Computed values

In-Ga-Zn oxide (amorphous, 2:2:1 metal atomic ratio), Ga atom (bonded to 5 O at 1.89 to 2.00 Å), no defects, quench #4 by r2SCAN with semicore states (remark: such values missed their lab check; a learned potential made the glass) -> ⁷¹Ga NMR quadrupolar coupling parameter C_Q 23.5 MHz
In-Ga-Zn oxide (amorphous, 1:3:6 metal atomic ratio), Ga atom (bonded to 5 O at 1.84 to 2.34 Å), no defects, quench #1 by LAK on r2SCAN geometries (remark: such values missed their lab check; a learned potential made the glass; the sign means little, as η is near 1) -> ⁷¹Ga NMR quadrupolar coupling parameter C_Q 20.8 MHz
amorphous In-Ga-Zn oxide (In:Ga:Zn = 4:2:3), Ga atom (bonded to 4 O at 1.83 to 1.90 Å) (the higher in coupling of 2 such), defect-free, quenched sample 3 by DFT-r2SCAN (remark: such values missed their lab check; a learned potential made the glass; the sign means little, as η is near 1) -> ⁷¹Ga NMR quadrupolar coupling parameter C_Q 16.9 MHz, asymmetry η_Q of the quadrupole coupling tensor 0.92
Ga-Zn-O in the amorphous phase (Ga:Zn at. ratio 2:1), Ga atom (bonded to 4 O; 3.78 Å from the defect) at an O vacancy holding one H (charge -1; as H on metal; the missing O was bonded to 3 Ga; nearest metals Ga at 1.9 Å, Ga at 1.9 Å, Ga at 2.3 Å, Zn at 3.2 Å and Ga at 3.3 Å) by DFT-r2SCAN (remark: such values missed their lab check; a learned potential made the glass; metals trap two of the electrons, and in HSE06 such forms are almost never as stable as charge +1) -> ⁷¹Ga NMR quadrupolar coupling parameter C_Q -14.4 MHz, asymmetry η_Q of the quadrupole coupling tensor 0.59
amorphous InGaZnO4 with a low mass density of 4.75 g cm⁻³, Ga atom (bonded to 4 O; 3.88 Å from the defect) at an O vacancy (charge +2; the missing O was bonded to 1 Ga and 2 Zn; nearest metals Ga at 2.5 Å, Zn at 2.8 Å, Zn at 2.9 Å, In at 3.0 Å and Ga at 3.7 Å) by LAK on r2SCAN geometries (remark: such values missed their lab check; a learned potential made the glass; the sign means little, as η is near 1) -> ⁷¹Ga NMR quadrupolar coupling parameter C_Q -9.3 MHz
In-Ga-Zn oxide (amorphous, 1:4:1 metal atomic ratio), Ga atom (bonded to 5 O at 1.90 to 1.99 Å), no defects, quench #2 by DFT-r2SCAN (remark: such values missed their lab check; a learned potential made the glass) -> ⁷¹Ga NMR quadrupolar coupling parameter C_Q 20.9 MHz, asymmetry η_Q of the quadrupole coupling tensor 0.24
amorphous In-Ga-Zn oxide (In:Ga:Zn = 1:1:2), Ga atom (bonded to 4 O at 1.83 to 1.89 Å) (the higher in coupling of 2 such), defect-free, quenched sample 4 by LAK on r2SCAN geometries (remark: such values missed their lab check; a learned potential made the glass) -> ⁷¹Ga NMR quadrupolar coupling parameter C_Q 13.6 MHz
amorphous In-Ga oxide (In:Ga = 1:5), Ga atom (bonded to 4 O; 3.99 Å from the defect) at an O vacancy holding one H (charge +1; as H on metal; the missing O was bonded to 3 Ga; nearest metals Ga at 1.8 Å, Ga at 2.2 Å, Ga at 2.3 Å, Ga at 2.8 Å and Ga at 3.4 Å) by LAK on r2SCAN geometries (remark: such values missed their lab check; a learned potential made the glass) -> ⁷¹Ga NMR quadrupolar coupling parameter C_Q -12.6 MHz
In-Ga-Zn oxide (amorphous, 1:3:2 metal atomic ratio), Ga atom (neighbours O at 1.83, 1.89 and 1.93 Å; H at 1.55 Å; nearest metal Ga at 3.11 Å; 1.55 Å from the defect) at an O vacancy holding one H (charge -1; as H on metal; the missing O was bonded to 3 Ga; nearest metals Ga at 1.4 Å, In at 2.1 Å, Zn at 2.4 Å, Ga at 3.3 Å and Ga at 3.4 Å) by DFT-r2SCAN (remark: such values missed their lab check; a learned potential made the glass; metals trap two of the electrons, and in HSE06 such forms are almost never as stable as charge +1) -> ⁷¹Ga NMR quadrupolar coupling parameter C_Q -27.5 MHz, asymmetry η_Q of the quadrupole coupling tensor 0.38
In-Ga-O in the amorphous phase (In:Ga at. ratio 2:1), Ga atom (bonded to 5 O; 3.32 Å from the defect) at an O vacancy (charge +2; the missing O was bonded to 3 In and 1 Ga; nearest metals Ga at 2.1 Å, In at 2.2 Å, In at 2.6 Å, In at 2.6 Å and Ga at 3.3 Å) by DFT-r2SCAN (remark: such values missed their lab check; a learned potential made the glass) -> ⁷¹Ga NMR quadrupolar coupling parameter C_Q -9.5 MHz, asymmetry η_Q of the quadrupole coupling tensor 0.68
In-Ga-Zn oxide (amorphous, 2:1:2 metal atomic ratio), Ga atom (bonded to 4 O; to 5 O without the defect; 2.36 Å from the defect) at an O vacancy (charge +2; the missing O was bonded to 2 In, 1 Ga and 1 Zn; nearest metals Zn at 2.0 Å, Ga at 2.4 Å, In at 2.4 Å, In at 2.4 Å and Zn at 3.2 Å) by DFT-r2SCAN (remark: such values missed their lab check; a learned potential made the glass; includes a lasting rearrangement of the glass) -> ⁷¹Ga NMR quadrupolar coupling parameter C_Q 22.3 MHz, asymmetry η_Q of the quadrupole coupling tensor 0.71
amorphous In-Ga oxide (In:Ga = 3:1), Ga atom (bonded to 5 O; 3.90 Å from the defect) at an O vacancy (charge +2; the missing O was bonded to 3 In; nearest metals In at 2.3 Å, In at 2.4 Å, In at 2.5 Å, In at 2.8 Å and Ga at 3.7 Å) by HSE06 on r2SCAN geometries (remark: such values missed their lab check; a learned potential made the glass; the sign means little, as η is near 1) -> ⁷¹Ga NMR quadrupolar coupling parameter C_Q 28.4 MHz
In-Ga-Zn oxide (amorphous, 2:1:3 metal atomic ratio), Ga atom (bonded to 4 O at 1.85 to 1.86 Å), no defects, quench #1 by r2SCAN with semicore states (remark: such values missed their lab check; a learned potential made the glass) -> ⁷¹Ga NMR quadrupolar coupling parameter C_Q -6.4 MHz
Ga-Zn-O in the amorphous phase (Ga:Zn at. ratio 1:1), Ga atom (bonded to 4 O; 3.92 Å from the defect) at an O vacancy (charge +2; the missing O was bonded to 1 Ga and 2 Zn; nearest metals Ga at 1.8 Å, Zn at 2.1 Å, Zn at 2.2 Å, Ga at 3.2 Å and Zn at 3.5 Å) by LAK on r2SCAN geometries (remark: such values missed their lab check; a learned potential made the glass) -> ⁷¹Ga NMR quadrupolar coupling parameter C_Q 14.8 MHz
amorphous In-Ga-Zn oxide (In:Ga:Zn = 2:3:1), Ga atom (bonded to 5 O; 3.81 Å from the defect) at interstitial H (charge +1; as a hydroxyl; nearest metals Ga at 2.4 Å, Ga at 2.7 Å, In at 2.7 Å, Zn at 2.8 Å and Ga at 2.9 Å) by DFT-r2SCAN (remark: such values missed their lab check; a learned potential made the glass) -> ⁷¹Ga NMR quadrupolar coupling parameter C_Q -8.7 MHz, asymmetry η_Q of the quadrupole coupling tensor 0.67
In-Ga-Zn oxide (amorphous, 1:1:4 metal atomic ratio), Ga atom (neighbours O at 1.85, 1.87 and 1.89 Å; H at 1.56 Å; nearest metal In at 2.83 Å; 1.56 Å from the defect) at an O vacancy holding one H (charge -1; as H on metal; the missing O was bonded to 1 Ga and 3 Zn; nearest metals Ga at 1.7 Å, Zn at 2.0 Å, Zn at 2.5 Å, Zn at 2.6 Å and Zn at 3.3 Å) by HSE06 on r2SCAN geometries (remark: such values missed their lab check; a learned potential made the glass; it may ionize in a larger cell; metals trap two of the electrons, and in HSE06 such forms are almost never as stable as charge +1; includes a lasting rearrangement of the glass) -> ⁷¹Ga NMR quadrupolar coupling parameter C_Q -24.7 MHz, asymmetry η_Q of the quadrupole coupling tensor 0.40